Simulation summary

CdI2, sheet, +4% biaxial strain in its plane
functional: PBEsol
ionisation energy: 6.54 eV